Compound  Symmetry  Method  Result
Y2Pt4Ga3  Cmce  r2SCAN  imaginary part of the dielectric constant due to interband transitions at 0.5 eV 61; imaginary part of the dielectric constant due to interband transitions at 0.75 eV 51; imaginary part of the dielectric constant due to interband transitions at 1 eV 42; imaginary part of the dielectric constant due to interband transitions at 1.25 eV 27; imaginary part of the dielectric constant due to interband transitions at 1.5 eV 22; imaginary part of the dielectric constant due to interband transitions at 2 eV 17
CoNi6Sn  P-6m2, hexagonal  r2SCAN  imaginary part of the dielectric constant due to interband transitions at 3 eV 10; imaginary part of the dielectric constant due to interband transitions at 5 eV 6.6